r²SCAN predicts that monoclinic V2Pd8NiRu (C2/m) (uniaxial [010] strain of +2.4%) (remark: without LO-TO splitting) has a maximum zone-center phonon frequency (no LO-TO splitting) of 240 cm^-1.